r2SCAN+rVV10 predicts that PbHSe in P21/c has an effective electron mass in the b direction of 0.15 m_0, an electron effective mass along c of 0.17 m_0 and an electron effective mass me* along the a direction of 3.9 m_0.
r2SCAN+U predicts that NiAs2O6 in No. 162 has an electron effective mass in the ab plane of 0.32 m_0 and an electron effective mass along c of 0.43 m_0.
DFT-r2SCAN gives Ag3BeF5 in No. 140 an electron effective mass in the ab plane of 0.46 m_0 and an electron effective mass along c of 0.49 m_0.
r2SCAN+U predicts that Ca2CrF8 in P-1 has an effective mass of electrons at an angle of 5° to the crystallographic b axis of 12 m_0.
DFT-r2SCAN predicts that NaTlTiO3 in C2/c has an effective electron mass in the b direction of 0.37 m_0, an electron effective mass me* at 8° to [101] of 0.98 m_0 and an electron effective mass me* at 12° to [10−1] of 1.2 m_0.
DFT-r2SCAN predicts that Cu2InGaS4 in I-4 has an electron effective mass in the ab plane of 0.15 m_0 and an electron effective mass along c of 0.16 m_0.
r2SCAN+rVV10 predicts that Rb2GeCl4F2 in No. 12 has an effective electron mass in the b direction of 0.57 m_0, an electron effective mass along c of 0.65 m_0 and an effective mass of electrons normal to the (100) plane of 1.4 m_0.
r2SCAN+rVV10 predicts that BiSeBr in P63mc has an electron effective mass in the ab plane of 0.27 m_0 and an electron effective mass along c of 1.4 m_0.
DFT-r2SCAN gives CaCr2S4 in No. 74 an effective electron mass in the b direction of 0.39 m_0, an electron effective mass me* along the a direction of 0.44 m_0 and an electron effective mass along c of 1.4 m_0.
r2SCAN+rVV10 gives BaMgSnAs2 in No. 36 an electron effective mass me* along the a direction of 0.15 m_0, an effective electron mass in the b direction of 1.3 m_0 and an electron effective mass along c of 2.9 m_0.
r2SCAN+rVV10 predicts that Na2NpO2Br4 in No. 12 has an electron effective mass me* at 18° to [101] of 17 m_0.
r2SCAN+rVV10 gives HfGeBr6 in No. 12 an effective mass of electrons in the [10−1] direction of 0.36 m_0, an effective mass of electrons in the [101] direction of 1.1 m_0 and an effective electron mass in the b direction of 17 m_0.